At the DFT (r2SCAN) level, Y3Ni7Si2 (R-3m) shows an imaginary dielectric function ε_2 (interband only) at 0.5 eV of 70, an imaginary dielectric function ε_2 (interband only) at 0.75 eV of 54, an imaginary dielectric function ε_2 (interband only) at 1 eV of 39, an imaginary dielectric function ε_2 (interband only) at 1.25 eV of 28, an imaginary dielectric function ε_2 (interband only) at 1.5 eV of 26 and an imaginary dielectric function ε_2 (interband only) at 2 eV of 19. At the DFT (r2SCAN) level, YCuZnGa2 (I-4m2) shows an imaginary dielectric function ε_2 (interband only) at 0.5 eV of 28, an imaginary dielectric function ε_2 (interband only) at 0.75 eV of 22, an imaginary dielectric function ε_2 (interband only) at 1 eV of 23, an imaginary dielectric function ε_2 (interband only) at 1.25 eV of 19, an imaginary dielectric function ε_2 (interband only) at 1.5 eV of 14 and an imaginary dielectric function ε_2 (interband only) at 2 eV of 13. At the DFT (r2SCAN) level, Hf2TiB2 (Immm) shows an imaginary dielectric function ε_2 (interband only) at 0.5 eV of 61, an imaginary dielectric function ε_2 (interband only) at 0.75 eV of 43, an imaginary dielectric function ε_2 (interband only) at 1 eV of 36, an imaginary dielectric function ε_2 (interband only) at 1.25 eV of 29, an imaginary dielectric function ε_2 (interband only) at 1.5 eV of 24 and an imaginary dielectric function ε_2 (interband only) at 2 eV of 19. At the r2SCAN+rVV10 level, Sr4La2Bi3O2 (I4/mmm) shows an imaginary dielectric function ε_2 (interband only) at 0.5 eV of 4.4, an imaginary dielectric function ε_2 (interband only) at 0.75 eV of 1.0, an imaginary dielectric function ε_2 (interband only) at 1 eV of 0.79, an imaginary dielectric function ε_2 (interband only) at 1.25 eV of 1.6, an imaginary dielectric function ε_2 (interband only) at 1.5 eV of 1.2 and an imaginary dielectric function ε_2 (interband only) at 2 eV of 4.0. According to DFT (r2SCAN), TiFeNiSn (F-43m) has an imaginary dielectric function ε_2 (interband only) at 0.5 eV of 47, an imaginary dielectric function ε_2 (interband only) at 0.75 eV of 37, an imaginary dielectric function ε_2 (interband only) at 1 eV of 23, an imaginary dielectric function ε_2 (interband only) at 1.25 eV of 19, an imaginary dielectric function ε_2 (interband only) at 1.5 eV of 18 and an imaginary dielectric function ε_2 (interband only) at 2 eV of 19. According to DFT (r2SCAN), Ba3Mg4In2 (C2/m) has an imaginary dielectric function ε_2 (interband only) at 0.5 eV of 51, an imaginary dielectric function ε_2 (interband only) at 0.75 eV of 41, an imaginary dielectric function ε_2 (interband only) at 1 eV of 36, an imaginary dielectric function ε_2 (interband only) at 1.25 eV of 26, an imaginary dielectric function ε_2 (interband only) at 1.5 eV of 18 and an imaginary dielectric function ε_2 (interband only) at 2 eV of 11. At the DFT (r2SCAN) level, LaCu2Al3 (Cmcm) shows an imaginary dielectric function ε_2 (interband only) at 0.5 eV of 53, an imaginary dielectric function ε_2 (interband only) at 0.75 eV of 61, an imaginary dielectric function ε_2 (interband only) at 1 eV of 59, an imaginary dielectric function ε_2 (interband only) at 1.25 eV of 41, an imaginary dielectric function ε_2 (interband only) at 1.5 eV of 32 and an imaginary dielectric function ε_2 (interband only) at 2 eV of 24. According to DFT (r2SCAN), Ti6PdAs2 (P-62m) has an imaginary dielectric function ε_2 (interband only) at 3 eV of 16 and an imaginary dielectric function ε_2 (interband only) at 5 eV of 7.9.